Calculated properties

- cubic Li2MgSn (space group Fm-3m, #225): LDA formation energy -0.39 eV/atom
- trigonal MgCd2Zn3Se6 (space group P31m, #157): PBE (remark: doubtful: it includes the strain energy of another functional's geometry) formation energy -0.71 eV/atom
- orthorhombic PbSrTi2O6 (space group Amm2, #38): SevenNet-l3i5 (machine-learned potential) formation energy -2.72 eV/atom
- Mo3WTe8, 2D sheet: rev-vdW-DF2 (remark: doubtful: it includes the strain energy of another functional's geometry) formation energy -0.12 eV/atom